First-principles data

## Ca3Ni8Pt (R-3m)
DFT-PBEsol results
remark: the magnetic order is undecided
net spin moment: 0.00 Bohr magnetons per atom

## Sc2ZrN2 (Immm)
DFT-r2SCAN results
net spin moment: 0.00 Bohr magnetons per atom

## TmAgW2O8 (C2/m)
DFT-r2SCAN results
remark: 4f moments left out
net spin moment: 0.00 Bohr magnetons per atom

## Co2ZnGa (I4/mmm)
DFT-r2SCAN results
net spin moment: 0.00 Bohr magnetons per atom

## YGe2 (Cmmm)
DFT-r2SCAN results
net spin moment: 0.00 Bohr magnetons per atom

## Mn5Co6Al (Cmmm)
DFT-r2SCAN results
net spin moment: 1.67 Bohr magnetons per atom

## Ag2CdGeSe4 (Pna2_1)
DFT-HSE06 results
net spin moment: 0.00 Bohr magnetons per atom

## SrCaGe (Pnma)
DFT-HSE06 results
net spin moment: 0.00 Bohr magnetons per atom